{"compound": "gas-phase reaction AlH2(OSiMe3) → AlH2 + OSiMe3", "method": "a collision-limit estimate on ωB97M-V//PBE0-D3(BJ)", "remark": "not checked against measurements", "log10(k∞,max/s⁻¹) at 200 °C": -44.8, "log10(k∞,max/s⁻¹) at 300 °C": -33.8, "log10(k∞,max/s⁻¹) at 400 °C": -26.1}
{"compound": "gas-phase reaction [Mg(SiH3)2]2 → 2 Mg(SiH3)2", "method": "a collision-limit estimate on ωB97M(2)//PBE0-D3(BJ)", "remark": "not checked against measurements", "log10(k∞,max/s⁻¹) at 200 °C": 9.4, "log10(k∞,max/s⁻¹) at 300 °C": 11.1, "log10(k∞,max/s⁻¹) at 400 °C": 12.2}
{"compound": "the gas-phase reaction Cu(hfac)(PEt3) → Cu(hfac) + PEt3", "system": "hfac: hexafluoroacetylacetonato", "method": "a collision-limit estimate on ωB97M-V//PBE0-D3(BJ)", "remark": "not checked against measurements", "log10(k∞,max/s⁻¹) at 200 °C": -3.3, "log10(k∞,max/s⁻¹) at 300 °C": 0.6, "log10(k∞,max/s⁻¹) at 400 °C": 3.3}
{"compound": "gas-phase reaction [Ge(OMe)2]2 → 2 Ge(OMe)2", "method": "a collision-limit estimate on ωB97M-V//PBE0-D3(BJ)", "remark": "not checked against measurements", "log10(k∞,max/s⁻¹) at 200 °C": 7.6, "log10(k∞,max/s⁻¹) at 300 °C": 9.7, "log10(k∞,max/s⁻¹) at 400 °C": 11.2}
{"compound": "gas-phase reaction Ta(NtBu)(OH)3 → Ta(NtBu)(OH)2 + OH", "method": "a collision-limit estimate on ωB97M(2)//PBE0-D3(BJ)", "remark": "not checked against measurements", "log10(k∞,max/s⁻¹) at 200 °C": -37.8, "log10(k∞,max/s⁻¹) at 300 °C": -27.8, "log10(k∞,max/s⁻¹) at 400 °C": -20.8}
{"compound": "the gas-phase reaction AsCl2(OH) → AsCl2 + OH", "method": "a collision-limit estimate on ωB97M-V//PBE0-D3(BJ)", "remark": "not checked against measurements", "log10(k∞,max/s⁻¹) at 200 °C": -21.0, "log10(k∞,max/s⁻¹) at 300 °C": -14.2, "log10(k∞,max/s⁻¹) at 400 °C": -9.5}
{"compound": "the gas-phase reaction BMeF2 → BMeF + F", "method": "a collision-limit estimate on PBE0-D3(BJ)", "remark": "not checked against measurements", "log10(k∞,max/s⁻¹) at 200 °C": -59.7, "log10(k∞,max/s⁻¹) at 300 °C": -46.2, "log10(k∞,max/s⁻¹) at 400 °C": -36.7}
{"compound": "gas-phase reaction W(CO)3 → W(CO)2 + CO", "method": "a collision-limit estimate on ωB97M(2)//PBE0-D3(BJ)", "remark": "not checked against measurements", "log10(k∞,max/s⁻¹) at 200 °C": -11.3, "log10(k∞,max/s⁻¹) at 300 °C": -6.0, "log10(k∞,max/s⁻¹) at 400 °C": -2.4}
{"compound": "gas-phase reaction AlH2Cl → AlHCl + H", "method": "a collision-limit estimate on CCSD(T)//PBE0-D3(BJ)", "remark": "not checked against measurements", "log10(k∞,max/s⁻¹) at 200 °C": -22.1, "log10(k∞,max/s⁻¹) at 300 °C": -15.3, "log10(k∞,max/s⁻¹) at 400 °C": -10.5}
{"compound": "the gas-phase reaction SiH3(NsBu2) → SiH3 + NsBu2", "method": "a collision-limit estimate on ωB97M-V//PBE0-D3(BJ)", "remark": "not checked against measurements", "log10(k∞,max/s⁻¹) at 200 °C": -21.6, "log10(k∞,max/s⁻¹) at 300 °C": -14.5, "log10(k∞,max/s⁻¹) at 400 °C": -9.5}
{"compound": "gas-phase reaction ZrCl2(OH)2 → ZrCl2(OH) + OH", "method": "a collision-limit estimate on ωB97M-V//PBE0-D3(BJ)", "remark": "not checked against measurements", "log10(k∞,max/s⁻¹) at 200 °C": -40.2, "log10(k∞,max/s⁻¹) at 300 °C": -30.2, "log10(k∞,max/s⁻¹) at 400 °C": -23.2}
{"compound": "gas-phase reaction Fe(C2H4)(CO)4 → Fe(CO)4 + C2H4", "method": "a collision-limit estimate on r²SCAN-D4//PBE0-D3(BJ)", "remark": "not checked against measurements; a ground state's spin is unsure", "log10(k∞,max/s⁻¹) at 200 °C": 5.0, "log10(k∞,max/s⁻¹) at 300 °C": 7.5, "log10(k∞,max/s⁻¹) at 400 °C": 9.3}
{"compound": "gas-phase reaction Ga(tfac) → Ga + tfac", "system": "tfac: trifluoroacetylacetonato", "method": "a collision-limit estimate on PBE0-D3(BJ)", "remark": "not checked against measurements", "log10(k∞,max/s⁻¹) at 200 °C": -29.3, "log10(k∞,max/s⁻¹) at 300 °C": -21.2, "log10(k∞,max/s⁻¹) at 400 °C": -15.5}
{"compound": "the gas-phase reaction ZrCpCl3 → ZrCl3 + Cp", "method": "a collision-limit estimate on r²SCAN-D4//PBE0-D3(BJ)", "remark": "not checked against measurements", "log10(k∞,max/s⁻¹) at 200 °C": -22.8, "log10(k∞,max/s⁻¹) at 300 °C": -15.2, "log10(k∞,max/s⁻¹) at 400 °C": -9.9}
{"compound": "gas-phase reaction [AlH3]2 → 2 AlH3", "method": "a collision-limit estimate on CCSD(T)//PBE0-D3(BJ)", "remark": "not checked against measurements", "log10(k∞,max/s⁻¹) at 200 °C": 1.0, "log10(k∞,max/s⁻¹) at 300 °C": 3.7, "log10(k∞,max/s⁻¹) at 400 °C": 5.6}
{"compound": "gas-phase reaction Te(NEt2)2 → Te(NEt2) + NEt2", "method": "a collision-limit estimate on r²SCAN-D4//PBE0-D3(BJ)", "remark": "not checked against measurements", "log10(k∞,max/s⁻¹) at 200 °C": 4.9, "log10(k∞,max/s⁻¹) at 300 °C": 7.6, "log10(k∞,max/s⁻¹) at 400 °C": 9.4}
{"compound": "gas-phase reaction NbHCl4 → NbCl4 + H", "method": "a collision-limit estimate on ωB97M(2)//PBE0-D3(BJ)", "remark": "not checked against measurements", "log10(k∞,max/s⁻¹) at 200 °C": -4.2, "log10(k∞,max/s⁻¹) at 300 °C": -0.6, "log10(k∞,max/s⁻¹) at 400 °C": 1.9}
{"compound": "gas-phase reaction SiF4(NH3) → SiF4 + NH3", "method": "a collision-limit estimate on PBE0-D3(BJ)", "remark": "not checked against measurements; at the collision or kT/h limit", "log10(k∞,max/s⁻¹) at 200 °C": 13.0}
{"compound": "the gas-phase reaction In(NEt2)3 → In(NEt2)2 + NEt2", "method": "a collision-limit estimate on r²SCAN-D4//PBE0-D3(BJ)", "remark": "not checked against measurements", "log10(k∞,max/s⁻¹) at 200 °C": 0.1, "log10(k∞,max/s⁻¹) at 300 °C": 3.7, "log10(k∞,max/s⁻¹) at 400 °C": 6.3}
{"compound": "gas-phase reaction B(iBu)3 → B(iBu)2 + iBu", "method": "a collision-limit estimate on r²SCAN-D4//PBE0-D3(BJ)", "remark": "not checked against measurements", "log10(k∞,max/s⁻¹) at 200 °C": -20.3, "log10(k∞,max/s⁻¹) at 300 °C": -12.9, "log10(k∞,max/s⁻¹) at 400 °C": -7.8}
{"compound": "the gas-phase reaction ScCl2(NEtMe) → ScCl2 + NEtMe", "method": "a collision-limit estimate on CCSD(T)//PBE0-D3(BJ)", "remark": "not checked against measurements", "log10(k∞,max/s⁻¹) at 200 °C": -23.6, "log10(k∞,max/s⁻¹) at 300 °C": -16.1, "log10(k∞,max/s⁻¹) at 400 °C": -10.9}
{"compound": "gas-phase reaction PCl2(NEt2) → PCl2 + NEt2", "method": "a collision-limit estimate on ωB97M-V//PBE0-D3(BJ)", "remark": "not checked against measurements", "log10(k∞,max/s⁻¹) at 200 °C": -13.9, "log10(k∞,max/s⁻¹) at 300 °C": -8.0, "log10(k∞,max/s⁻¹) at 400 °C": -3.9}
{"compound": "gas-phase reaction BMe2(OEt) → BMe(OEt) + Me", "method": "a collision-limit estimate on ωB97M-V//PBE0-D3(BJ)", "remark": "not checked against measurements", "log10(k∞,max/s⁻¹) at 200 °C": -29.2, "log10(k∞,max/s⁻¹) at 300 °C": -20.8, "log10(k∞,max/s⁻¹) at 400 °C": -14.9}
{"compound": "gas-phase reaction GeCl3(OSiH3) → GeCl3 + OSiH3", "method": "a collision-limit estimate on ωB97M(2)//PBE0-D3(BJ)", "remark": "not checked against measurements", "log10(k∞,max/s⁻¹) at 200 °C": -29.5, "log10(k∞,max/s⁻¹) at 300 °C": -21.1, "log10(k∞,max/s⁻¹) at 400 °C": -15.2}